α-cristobalite SiO2(101) with 4.9 single Si-OH groups per nm², reaction O-SbCl2* + Te(SiMe3)2 → O-SbCl(Te(SiMe3))* + SiMe3Cl (ligand swap with a co-reactant; following O-H* + SbCl3 → O-SbCl2* + HCl; the grafted Sb is bonded to one O of the surface), surface supercell of 1.63 nm² by rev-vdW-DF2//r2SCAN+rVV10 (remark: not checked against measurements) → precursor-state adsorption energy before reaction (negative = bound) -0.94 eV, reaction energy ΔE, separated reactants → separated products -0.42 eV, E(separated products, best site found) − E(separated reactants) -0.76 eV, E(adsorbed products) − E(separated reactants), before desorption -1.11 eV, E_des of the gaseous product 0.69 eV